First-principles data

| Formula | Space group | Case | Functional | Remark | Result |
|---|---|---|---|---|---|
| Au2Ba3In7 | #166 | - | DFT (PBEsol) | - | density of states within about 0.4 eV of the Fermi level 0.491 states/eV per atom |
| AsSe3Y4 | #65 | Te_Se defect (site 1 of 2), 1 in 12 | HSE06 hybrid DFT | - | density of states within about 0.4 eV of the Fermi level 0.352 states/eV per atom |
| Co3Nb | #156 | V_Co (q = 0) defect (site 2 of 5), 36-atom cell | DFT (PBEsol) | not the ground state | density of states within about 0.4 eV of the Fermi level 1.383 states/eV per atom; spin polarisation near the Fermi level -25.56 %; net spin moment of the cell 14.51 μB; largest spin moment on one atom 1.228 μB |
| Au4RuSc5 | #123 | Lu_Sc defect (site 1 of 3), 20% Lu | PBEsol+SOC | - | density of states within about 0.4 eV of the Fermi level 0.649 states/eV per atom |
| BaCo2Ge2 | #139 | Zn_Co defect, 25% Zn | DFT-LDA | - | density of states within about 0.4 eV of the Fermi level 0.713 states/eV per atom; net spin moment of the cell 0.001 μB; largest spin moment on one atom 0.000 μB; spin polarisation near the Fermi level -3.09 % |
| Ti4MoAl3 | Cm | - | DFT (PBEsol) | - | density of states within about 0.4 eV of the Fermi level 0.845 states/eV per atom |
| NbTa2 | #139 | V_Ta (q = 0) defect, 27-atom cell | DFT (PBEsol) | - | density of states within about 0.4 eV of the Fermi level 1.279 states/eV per atom |
| L12 FePd3 | - | Au_Pd defect, 1 in 24 | HSE12 | - | density of states within about 0.4 eV of the Fermi level 0.315 states/eV per atom; spin polarisation near the Fermi level -20.29 %; largest spin moment on one atom 3.916 μB |
| PtSe2Te2Zr | #164 | - | HISS | - | density of states within about 0.4 eV of the Fermi level 0.171 states/eV per atom |
| Hf4N3O2 | #8 | - | r2SCAN meta-GGA | - | density of states within about 0.4 eV of the Fermi level 0.212 states/eV per atom; energy of mixing from Hf4O5 and Hf4N5 in the I4/m structure -132.2 meV/atom |
| 1T-ZrTe2 | P-3m1 | Na substituting for Zr, 1 in 9 | r2SCAN meta-GGA | - | density of states within about 0.4 eV of the Fermi level 0.342 states/eV per atom |
| Ni3Ta | #194 | - | DFT-LDA | - | density of states within about 0.4 eV of the Fermi level 0.521 states/eV per atom |